r2SCAN+rVV10 predicts that BGa2Li3O6 in No. 36 has a formation energy from the elements of -2.3 eV per atom.